Calculated properties

Within HSE06, Pt on Al's site in wurtzite AlN [P63mc] (charge +2, spin 1/2, about Cs symmetry, nucleus: N with 4 Al at 1.86 to 1.91 Å, 4.78 Å from the atom with the most spin, mean of 2 alike) is found to have an isotropic ¹⁴N hfcc of 2.58 MHz, an axial part b of the ¹⁴N hyperfine interaction (A∥ = a$_{iso}$ + 2b) of 1.08 MHz, a C$_Q$(¹⁴N) of 0.06 MHz, a ∫(ρ↑ − ρ↓) dV over the atom's Voronoi cell of 0.019 electrons, an integrated s spin density inside the atomic PAW sphere of 0.001 electrons and an atomic p spin population ρ$_p$ (PAW sphere) of 0.013 electrons. The $\mathrm{Be_{Ga}}$–$\mathrm{In_{Ga}}$ complex in gallium mononitride (GaN) (charge 0, spin 1/2, about C1 symmetry, nucleus: N with 4 Ga at 1.95 Å, 2.99 Å from the atom with the most spin) was studied in DD-PBE0 on HSE06 geometries, where its isotropic ¹⁴N hfcc equals 3.89 MHz, its axial part b of the ¹⁴N hyperfine interaction (A∥ = a$_{iso}$ + 2b) equals 2.72 MHz, its C$_Q$(¹⁴N) equals 0.26 MHz and its ∫(ρ↑ − ρ↓) dV over the atom's Voronoi cell equals 0.048 electrons. C on B's site next to Mg on B's site in BN [F-43m] (charge -1, spin 1/2, about C1 symmetry, nucleus: N with 1 C at 1.40 Å, 2 B at 1.50 to 1.54 Å and 1 Mg at 1.84 Å, 1.4 Å from the atom with the most spin) was studied in DD-PBE0 on HSE06 geometries (remark: this charge is never the stable one), where its isotropic ¹⁴N hfcc equals -7.15 MHz, its axial part b of the ¹⁴N hyperfine interaction (A∥ = a$_{iso}$ + 2b) equals 1.18 MHz, its C$_Q$(¹⁴N) equals -4.41 MHz and its ∫(ρ↑ − ρ↓) dV over the atom's Voronoi cell equals 0.013 electrons. $\mathrm{Ni_{Si}}$ in disilicon dinitride oxide (Si$_2$N$_2$O) [Cmc2$_1$] (charge -2, spin 1, about C1 symmetry, nucleus: N with 2 Si at 1.65 Å and 1 Ni at 1.95 Å, 1.95 Å from the atom with the most spin, mean of 2 alike) was studied in HSE06, where its isotropic ¹⁴N hfcc equals 11.3 MHz, its axial part b of the ¹⁴N hyperfine interaction (A∥ = a$_{iso}$ + 2b) equals 1.61 MHz, its C$_Q$(¹⁴N) equals -1.46 MHz, its EFG asymmetry parameter η equals 0.49, its ∫(ρ↑ − ρ↓) dV over the atom's Voronoi cell equals 0.056 electrons and its integrated s spin density inside the atomic PAW sphere equals 0.008 electrons.